Calculated properties

* monoclinic ZrO₂ (P2₁/c), Zr self-interstitial, most favourable atomic arrangement for each defect charge: HSE (remark: the supercell may bias an open shell's anisotropy; not checked against measurements) min eig(Pij), elastic dipole tensor, q = +3, EF − E_VBM = 0 (positive for expansion) 15.1 eV, intermediate principal value of the elastic dipole tensor (positive = expansive) for charge state +3, Fermi level at the VBM 28.1 eV, maximum eigenvalue of the elastic dipole tensor Pij for q = +3 and EF = E_VBM (positive = expansive) 30.1 eV
* bixbyite In₂O₃, Mo-on-In substitution, most favourable atomic arrangement for each defect charge: r²SCAN (remark: the supercell may bias an open shell's anisotropy; not checked against measurements) min eig(Pij), elastic dipole tensor, q = +1, EF − E_VBM = 0 (positive for expansion) -4.6 eV, intermediate principal value of the elastic dipole tensor (positive = expansive) for charge state +1, Fermi level at the VBM -3.9 eV, maximum eigenvalue of the elastic dipole tensor Pij for q = +1 and EF = E_VBM (positive = expansive) -3.0 eV
* wurtzite ZnO, missing Zn atom, most favourable atomic arrangement for each defect charge: r²SCAN (remark: not checked against measurements) min eig(Pij), elastic dipole tensor, q = -2, EF − E_VBM = 0 (positive for expansion) -0.4 eV, intermediate principal value of the elastic dipole tensor (positive = expansive) for charge state -2, Fermi level at the VBM 0.1 eV, maximum eigenvalue of the elastic dipole tensor Pij for q = -2 and EF = E_VBM (positive = expansive) 0.1 eV
* hexagonal GaN, Al interstitial, lowest-energy state along the hop path: r²SCAN (remark: not checked against measurements) min eig(Pij), elastic dipole tensor, q = +3, EF − E_VBM = 0 (positive for expansion) 9.3 eV, intermediate principal value of the elastic dipole tensor (positive = expansive) for charge state +3, Fermi level at the VBM 19.5 eV, maximum eigenvalue of the elastic dipole tensor Pij for q = +3 and EF = E_VBM (positive = expansive) 19.5 eV
* beta-Si₃N₄ (P6₃/m), missing N atom, most favourable atomic arrangement for each defect charge: r²SCAN (remark: the supercell may bias an open shell's anisotropy; not checked against measurements) lowest principal elastic dipole moment at charge 0 (positive sign: defect expands the lattice) -10.6 eV, intermediate eigenvalue of the elastic dipole tensor in charge state 0 (positive for lattice expansion) -3.2 eV, P1 in the 0 charge state (elastic dipole principal values ordered P1 ≥ P2 ≥ P3, positive for dilatation of the crystal) 4.6 eV
* θ-Al₂O₃ (C2/m), Si-on-Al substitution, most favourable atomic arrangement for each defect charge: r²SCAN (remark: not checked against measurements) min eig(Pij), elastic dipole tensor, q = -1, EF − E_VBM = 0 (positive for expansion) -3.3 eV, intermediate principal value of the elastic dipole tensor (positive = expansive) for charge state -1, Fermi level at the VBM 6.2 eV, maximum eigenvalue of the elastic dipole tensor Pij for q = -1 and EF = E_VBM (positive = expansive) 12.2 eV
* ferroelectric orthorhombic HfO₂, C-on-O substitution neighboring a missing O atom, most favourable atomic arrangement for each defect charge: r²SCAN (remark: not checked against measurements) min eig(Pij), elastic dipole tensor, q = -2, EF − E_VBM = 0 (positive for expansion) 4.5 eV, intermediate principal value of the elastic dipole tensor (positive = expansive) for charge state -2, Fermi level at the VBM 7.2 eV, maximum eigenvalue of the elastic dipole tensor Pij for q = -2 and EF = E_VBM (positive = expansive) 13.5 eV
* Cu (Fm3̄m), substitutional Al neighboring a vacancy, lowest-energy state along the hop path: GGA-PBEsol (remark: a rival form or path lies close; this method missed its lab check) P_min, lowest principal value of the elastic dipole tensor Pij (P > 0 for expansion) -2.1 eV, median of the three elastic dipole tensor eigenvalues (positive when the crystal tends to expand) -1.7 eV, largest principal value of the elastic dipole tensor (positive for lattice expansion) -1.0 eV
* theta-TaN (P-6m2), Zr on Ta's site: RPBE (remark: a doubtful electronic state; not checked against measurements) P_min, lowest principal value of the elastic dipole tensor Pij (P > 0 for expansion) 5.6 eV, median of the three elastic dipole tensor eigenvalues (positive when the crystal tends to expand) 6.5 eV, largest principal value of the elastic dipole tensor (positive for lattice expansion) 6.5 eV
* 3C-SiC (F-43m), B on C's site, in its lowest form at each charge: HSE (remark: not checked against measurements) lowest principal elastic dipole moment at charge 0 (positive sign: defect expands the lattice) 1.8 eV, intermediate eigenvalue of the elastic dipole tensor in charge state 0 (positive for lattice expansion) 9.6 eV, P1 in the 0 charge state (elastic dipole principal values ordered P1 ≥ P2 ≥ P3, positive for dilatation of the crystal) 9.6 eV
* zinc-blende GaAs (F-43m), N on As's site next to a vacancy of As, in its lowest form at each charge: DD-r²SCAN min eig(Pij), elastic dipole tensor, q = -1, EF − E_VBM = 0 (positive for expansion) -30.2 eV, intermediate principal value of the elastic dipole tensor (positive = expansive) for charge state -1, Fermi level at the VBM -28.5 eV, maximum eigenvalue of the elastic dipole tensor Pij for q = -1 and EF = E_VBM (positive = expansive) -13.9 eV
* diamond cubic Si (Fd-3m), Re on Si's site, in its lowest form at each charge: DD-r²SCAN lowest principal elastic dipole moment at charge 0 (positive sign: defect expands the lattice) 0.7 eV, intermediate eigenvalue of the elastic dipole tensor in charge state 0 (positive for lattice expansion) 0.7 eV, P1 in the 0 charge state (elastic dipole principal values ordered P1 ≥ P2 ≥ P3, positive for dilatation of the crystal) 2.2 eV
* wurtzite BeO, H interstitial neighboring a H interstitial, most favourable atomic arrangement for each defect charge: DD-r²SCAN (remark: the pair may not be bound; not checked against measurements) min eig(Pij), elastic dipole tensor, q = -2, EF − E_VBM = 0 (positive for expansion) 14.5 eV, intermediate principal value of the elastic dipole tensor (positive = expansive) for charge state -2, Fermi level at the VBM 22.9 eV, maximum eigenvalue of the elastic dipole tensor Pij for q = -2 and EF = E_VBM (positive = expansive) 22.9 eV
* cubic Y₂O₃, Si-on-Y substitution, most favourable atomic arrangement for each defect charge: DD-r²SCAN (remark: not checked against measurements) min eig(Pij), elastic dipole tensor, q = +1, EF − E_VBM = 0 (positive for expansion) -14.3 eV, intermediate principal value of the elastic dipole tensor (positive = expansive) for charge state +1, Fermi level at the VBM -13.6 eV, maximum eigenvalue of the elastic dipole tensor Pij for q = +1 and EF = E_VBM (positive = expansive) -8.7 eV
* zircon-type HfSiO₄, N interstitial, lowest-energy state along the hop path: GGA-PBEsol (remark: a rival form or path lies close; not checked against measurements) min eig(Pij), elastic dipole tensor, q = -3, EF − E_VBM = 0 (positive for expansion) 3.6 eV, intermediate principal value of the elastic dipole tensor (positive = expansive) for charge state -3, Fermi level at the VBM 5.6 eV, maximum eigenvalue of the elastic dipole tensor Pij for q = -3 and EF = E_VBM (positive = expansive) 18.1 eV
* cubic CaF₂, missing Ca atom, most favourable atomic arrangement for each defect charge: HSE (remark: the supercell may bias an open shell's anisotropy; not checked against measurements) min eig(Pij), elastic dipole tensor, q = -1, EF − E_VBM = 0 (positive for expansion) 3.1 eV, intermediate principal value of the elastic dipole tensor (positive = expansive) for charge state -1, Fermi level at the VBM 7.3 eV, maximum eigenvalue of the elastic dipole tensor Pij for q = -1 and EF = E_VBM (positive = expansive) 7.7 eV
* wurtzite AlN, O-on-N substitution neighboring a missing N atom, lowest-energy state along the hop path: HSE (remark: the pair may not be bound; a rival form or path lies close; not checked against measurements) min eig(Pij), elastic dipole tensor, q = +2, EF − E_VBM = 0 (positive for expansion) -7.8 eV, intermediate principal value of the elastic dipole tensor (positive = expansive) for charge state +2, Fermi level at the VBM -7.5 eV, maximum eigenvalue of the elastic dipole tensor Pij for q = +2 and EF = E_VBM (positive = expansive) 9.3 eV
* MgO (Fm-3m), vacancy of Mg next to a vacancy of O, in its lowest form at each charge: DD-r²SCAN (remark: the supercell may bias an open shell's anisotropy; not checked against measurements) min eig(Pij), elastic dipole tensor, q = -1, EF − E_VBM = 0 (positive for expansion) 1.5 eV, intermediate principal value of the elastic dipole tensor (positive = expansive) for charge state -1, Fermi level at the VBM 4.7 eV, maximum eigenvalue of the elastic dipole tensor Pij for q = -1 and EF = E_VBM (positive = expansive) 4.7 eV
* ordered Hf₀.₅Zr₀.₅O₂ (Pc), Mg interstitial, chemically ordered alloy, most stable configuration on the diffusion path: HSE (remark: a rival form or path lies close; not checked against measurements) min eig(Pij), elastic dipole tensor, q = +2, EF − E_VBM = 0 (positive for expansion) 13.1 eV, intermediate principal value of the elastic dipole tensor (positive = expansive) for charge state +2, Fermi level at the VBM 16.7 eV, maximum eigenvalue of the elastic dipole tensor Pij for q = +2 and EF = E_VBM (positive = expansive) 33.1 eV
* InGaZnO₄ (P2/m), Al-on-Ga substitution neighboring a N-on-O substitution, cation-ordered structure, lowest-energy configuration for each charge state: HSE (remark: the supercell may bias an open shell's anisotropy; not checked against measurements) min eig(Pij), elastic dipole tensor, q = +2, EF − E_VBM = 0 (positive for expansion) 0.1 eV, intermediate principal value of the elastic dipole tensor (positive = expansive) for charge state +2, Fermi level at the VBM 8.6 eV, maximum eigenvalue of the elastic dipole tensor Pij for q = +2 and EF = E_VBM (positive = expansive) 17.9 eV
* CuAu-I ordered In₀.₅Ga₀.₅As, Si-on-In substitution neighboring a missing Ga atom, ordered alloy, ground-state structure in each charge state: HSE (remark: not checked against measurements) lowest principal elastic dipole moment at charge 0 (positive sign: defect expands the lattice) -12.6 eV, intermediate eigenvalue of the elastic dipole tensor in charge state 0 (positive for lattice expansion) -9.5 eV, P1 in the 0 charge state (elastic dipole principal values ordered P1 ≥ P2 ≥ P3, positive for dilatation of the crystal) -4.4 eV
* quartz (SiO₂) (P3₂21), F-on-O substitution neighboring a missing Si atom, most favourable atomic arrangement for each defect charge: r²SCAN (remark: not checked against measurements) min eig(Pij), elastic dipole tensor, q = +1, EF − E_VBM = 0 (positive for expansion) -10.9 eV, intermediate principal value of the elastic dipole tensor (positive = expansive) for charge state +1, Fermi level at the VBM 1.7 eV, maximum eigenvalue of the elastic dipole tensor Pij for q = +1 and EF = E_VBM (positive = expansive) 5.8 eV
* β-Ga₂O₃ (C2/m), missing Ga atom, most favourable atomic arrangement for each defect charge: HSE (remark: not checked against measurements) min eig(Pij), elastic dipole tensor, q = -3, EF − E_VBM = 0 (positive for expansion) -5.3 eV, intermediate principal value of the elastic dipole tensor (positive = expansive) for charge state -3, Fermi level at the VBM 8.4 eV, maximum eigenvalue of the elastic dipole tensor Pij for q = -3 and EF = E_VBM (positive = expansive) 10.2 eV
* zinc-blende SiGe (F-43m), interstitial F next to interstitial H, an ordered alloy, in its lowest form at each charge: r²SCAN (remark: not checked against measurements) lowest principal elastic dipole moment at charge 0 (positive sign: defect expands the lattice) 8.3 eV, intermediate eigenvalue of the elastic dipole tensor in charge state 0 (positive for lattice expansion) 8.3 eV, P1 in the 0 charge state (elastic dipole principal values ordered P1 ≥ P2 ≥ P3, positive for dilatation of the crystal) 11.0 eV